First-principles data

We ran RPBE//rev-vdW-DF2 on CO2 on CO-precovered Ir(211) (9.1 CO/nm²) (simulation cell of 1.09 nm² in the surface plane) (remark: the same calculation in rev-vdW-DF2 missed its lab check on clean surfaces) and found that its E_ads (negative if bound) is 0.28 eV.

When the gas-phase oxidative addition PtCl2(CO)2 + SiHCl3 → PtH(SiCl3)Cl2(CO)2 is calculated with ωB97M-V//ωB97X-D3(BJ) (remark: this method missed its lab check on activation energies), the enthalpy of activation at 298 K (singlet pathway, from separated reactants) is 99.8 kJ mol⁻¹.

We ran RPBE on r2SCAN geometries on Be(i) migration in cubic ruthenium silicide (RuSi) (space group Pm-3m) (remark: not checked against measurements) and found that its migration barrier in all three dimensions is 0.88 eV and its highest saddle-point energy along the Be diffusion path relative to bulk Be is 4.46 eV.

We ran HSE06 on a Si dangling bond (backed by two O and one Si) with As in place of the Si near the interface of SiO2 on Si0.75Ge0.25(110) strained to Si (1.4 Å from interface 1 on the amorphous SiO2 side) (remark: one site in one model; shallow levels aren't counted) and found that its equilibrium defect charge state across the full band gap of Si0.75Ge0.25 is 0.00 e.

We ran r2SCAN on an In atom (bonded to 5 O at 2.07 to 2.25 Å) in a-In-Ga-O (cation ratio In:Ga = 1:2) (sample 7, generated by quenching, no defect introduced) (remark: such values missed their lab check, which had only other elements; a learned potential made the glass) and found that its ¹¹⁵In C_Q is -132 MHz and its electric field gradient asymmetry parameter is 0.49.

We ran r2SCAN+rVV10 on the ligand transfer F* + Sn(CH3)4 → CH3* + SnF(CH3)3, which hands CH3 to a top Zn atom (originally bonded to 4 F and 1 O) on fluorinated wurtzite ZnO (10-10) surface with an F coverage of 11.9 nm⁻² (lateral cell area of 1.34 nm²) (remark: the surface is metastable, as it has a lower form) and found that its equilibrium length of the newly formed C-Zn bond in the optimized product structure is 1.95 Å.

When the La-Si pair (LaZr–SiZr) in monoclinic ZrO2 (charge 0, spin 1/2, about C1 symmetry, nucleus: Si with 4 O at 1.63 to 1.69 Å, part of the defect, 3.07 Å from the atom with the most spin) is calculated with HSE06 (remark: a lower, rearranged state exists; the isotropic part lacks core polarization), the ²⁹Si Fermi contact term is 9.68 MHz and the silicon-29 dipolar hyperfine coupling constant (A∥ − A_iso)/2 is -0.41 MHz.

We ran HSE06 on r2SCAN geometries on an O atom (bonded to 1 In and 3 Zn at 1.95 to 2.12 Å) (the higher in coupling of 2 such) in amorphous In-Zn oxide (In:Zn = 1:3) (defect-free, quenched sample 6) (remark: such values missed their lab check; a learned potential made the glass) and found that its ¹⁷O quadrupole coupling C_Q (eQV_zz/h) is 3.16 MHz.

We ran r2SCAN on Hf on Al's site next to Si on Al's site in wurtzite AlN (space group P63mc) (in its lowest form at each charge) (remark: not checked against measurements) and found that its minimum principal component of the elastic dipole tensor, charge state -1, Fermi level at the valence band maximum (positive for expansion) is 7.7 eV, its median eigenvalue of Pij for q = -1 and EF = Ev (positive = lattice expansion) is 18.6 eV and its elastic dipole tensor, max. principal value (q = -1, EF at VBM, > 0 for expansion) is 22.3 eV.

We ran rev-vdW-DF2 on H loss from adsorbed Ni(CH2CHCH2) to give Ni(CH2CHCH)* and H* on the Al/Ni termination of NiAl(110) after preadsorption of 6.4 Al(CH3)/nm² (simulation cell of 0.94 nm² in the surface plane) (remark: this method missed its lab check on clean surfaces' barriers; the layer rearranges into a higher form than its reference, and a lower one may exist; an adsorbed state may be short-lived) and found that its reverse activation barrier from the separately adsorbed products is 0.33 eV.

When dissociation of adsorbed SiH3N(CH3)2 into adsorbed N(CH3)2 and SiH3 on the Si-terminated (112) surface of tetragonal MoSi2 carrying 5.6 I atoms per nm² (simulation cell of 1.24 nm² in the surface plane) is calculated with RPBE//rev-vdW-DF2 (remark: the surface itself rearranges; the layer rearranges into a higher form than its reference, and a lower one may exist; the search may have missed a lower arrangement of the layer), the apparent activation barrier, referenced to the gas-phase reactant is 3.18 eV and the coverage-induced shift of the transition-state energy from its clean-surface value, both relative to the gas phase is 2.99 eV.

When gaseous LaHCl2 (name: dichlorohydridolanthanum) is calculated with binary-encounter-Bethe (BEB) theory on G0W0 levels//ωB97X-D3(BJ) (remark: not checked against measurements), the total electron-impact ionization cross section at the peak is 13.6 Å² and the electron energy at the ionization cross section maximum is 64 eV.

When Co diffusion along the (11-23)[1-100] symmetric tilt grain boundary in hcp Ru is calculated with r2SCAN (remark: this method missed its lab check), the migration barrier of the Co_Ru–V_Ru complex in the [1-100] direction is 1.20 eV, the migration barrier of the Co_Ru–V_Ru complex in the [11-2-2] direction is 1.20 eV and the migration activation energy Em of interstitial(cy) Co parallel to [1-100] is 0.59 eV.

We ran r2SCAN+rVV10 on a shorted capacitor of polar (Pca21) HfO2 (001) between Mo(110) electrodes (8 cation planes thick, bcc Mo strained to fit the film, abrupt single-domain model, polarization counted from cubic fluorite) (remark: not checked against measurements) and found that its out-of-plane electric field Ez inside the film (negative if antiparallel to P) is 2.5 MV/cm.

We ran PBEsol on In_5/β-Mo2N(001) (bare surface) (most stable isomer not lying flat on the surface) and found that its min. d(In–In), intracluster is 2.83 Å, its shortest interatomic distance to N in the surface is 2.45 Å, its Q_Bader of the cluster is 0.05 e, its Hirshfeld-partitioned net spin moment on the supported cluster is 0.0 μ_B and its metal–support adhesion energy of the whole cluster, with the free cluster held in its adsorbed shape (positive if bound) is 9.29 eV.

When the reaction B-N-H* + AlCl3 → B-N-AlCl2* + HCl (next cycle's ligand exchange; following N-H* + BCl3 → N-BCl2* + HCl and then N-BCl2* + NH3 → N-BCl(NH2)* + HCl and then N-BCl(NH2)* + NH3 → N-B(NH2)2* + HCl; the grafted B is bonded to one NH of the surface) on β-Si3N4(0001) functionalized with 6.0 NH2 and 6.0 NH per square nanometer (periodic cell with a 1.50 nm² cross section) is calculated with transition-state theory on RPBE//r2SCAN+rVV10 (remark: r2SCAN+rVV10 missed its lab check on barriers; the products lie above the transition state), the decadic logarithm of the unimolecular rate constant (s⁻¹) for reaction of the adsorbed complex at 100 °C is 7.5, the decadic logarithm of the unimolecular rate constant (s⁻¹) for reaction of the adsorbed complex at 200 °C is 8.7, the decadic logarithm of the unimolecular rate constant (s⁻¹) for reaction of the adsorbed complex at 300 °C is 9.4 and the decadic logarithm of the unimolecular rate constant (s⁻¹) for reaction of the adsorbed complex at 400 °C is 10.0.

We ran r2SCAN+rVV10 on rutile TiO2 with 1 Sr for Ti and 2 Ta for Ti in 16 formula units (lowest arrangement found, stress-free, space group P1) (remark: not checked against measurements; the rutile cell can't hold a distortion that may lower it) and found that its average Sr bond length is 2.315 Å, its minimum Sr bond distance d_min is 2.269 Å, its effective number of nearest neighbors around Sr is 6, its maximum displacement of strontium atoms from their ideal sites is 0.28 Å, its average Ti bond length is 1.950 Å and its minimum Ti bond distance d_min is 1.813 Å.

When the reaction Hf(tfac)* + F* + Htfac(g) → Hf(tfac)2* + HF(g) (tfac = trifluoroacetylacetonate) at a top Hf atom (originally bonded to 6 F; already out on the surface, 6.3 Å from its lattice site) on fluorinated monoclinic HfO2(-111) surface at a F coverage of 18.3 nm⁻² (on a reconstructed surface, cell area 1.31 nm²) is calculated with rev-vdW-DF2//r2SCAN+rVV10 (remark: not checked against measurements; crowded by its periodic images; the surface has many rebuilt forms, and lower ones may exist; the surface is metastable, as it has a lower form), the energy of reaction for ligand uptake is -0.45 eV.

We ran LAK on r2SCAN geometries on an O atom (bonded to 2 Ga and 2 Zn; to 2 Ga and 1 Zn without the defect; 3.34 Å from the defect) at an O vacancy (charge 0; the missing O was bonded to 1 Ga and 2 Zn; nearest metals Zn at 1.6 Å, Ga at 1.6 Å, Zn at 2.1 Å, Zn at 3.3 Å and Ga at 3.3 Å) in amorphous 1:1:2 indium-gallium-zinc oxide (remark: such values missed their lab check; a learned potential made the glass; includes a lasting rearrangement of the glass) and found that its ¹⁷O quadrupole coupling C_Q (eQV_zz/h) is 3.87 MHz.

When the reaction Rh(C2H4)2(Cp)* + O* → Rh(cyclo[CCHCHCHCH])(C2H4)2* + OH* on Rh(100) is calculated with RPBE//rev-vdW-DF2 (remark: this method puts whole depositions too far uphill; an adsorbate's ring lies on the surface, and has nearly left its metal), the reaction energy at infinite separation of the adsorbed species is -0.81 eV.

We ran ωB97M-V//ωB97X-D3(BJ) on the protolytic elimination of CH4 from Ga(CH3)F2 + HF to form GaF3 in the gas phase and found that its ΔH of reaction at 298 K is -53.6 kJ mol⁻¹, its reaction Gibbs free energy (T = 100 °C, p = 1 bar) is -46.5 kJ mol⁻¹, its reaction Gibbs free energy (T = 200 °C, p = 1 bar) is -44.7 kJ mol⁻¹, its reaction Gibbs free energy (T = 300 °C, p = 1 bar) is -42.7 kJ mol⁻¹ and its reaction Gibbs free energy (T = 400 °C, p = 1 bar) is -40.7 kJ mol⁻¹.

When the reaction Si-C + CH3OH → Si-OCH3 + H-C of one molecule with one Si-C bond in a-SiBCN (8 at.% H, Si28B24N54C8H10 supercell) (one reaction site chosen for its low-lying saddle point, scissile bond 1.82 Å, target Si with a first shell of 3 N and 1 C, leaving C with 1 B and 2 Si at 106° and 133° to the scissile bond) is calculated with r2SCAN+rVV10 (remark: this method missed its lab check on reaction energies; the glass is a bond-switching model; other bonds change too; this glass's gap and easiest reactions may be those of defects; the attacked bond doesn't fully break; counted from a lower form of the glass), the change in Gibbs free energy on reaction at 1 bar per gaseous species and 25 °C is -0.40 eV, the change in Gibbs free energy on reaction at 1 bar per gaseous species and 400 °C is 0.28 eV and the change in Gibbs free energy on reaction at 1 bar per gaseous species and 900 °C is 1.15 eV.

We ran HSE06 on Zr replacing Al near the interface of an amorphous ZrO2 layer on amorphous Al2O3 (within a-Al2O3, 1.0 Å beyond interface 1, first shell of 5 O) (remark: one site in one model; this method missed its lab check) and found that its Fermi contact coupling of 91Zr at the atom carrying the most spin, charge state 0 is 49.1 MHz.

When wurtzite GaN with Cr on 4.17% of the cation sites (stress-free, one quasi-random Ga46Cr2N48 cell, uniform polarization reversal through the layered hexagonal structure) is calculated with r2SCAN (remark: not checked against measurements), the switching barrier Eb is 452.5 meV per formula unit and the energy offset of the reversed-polarization state from the starting state, without dopant migration is 0.0 meV per formula unit.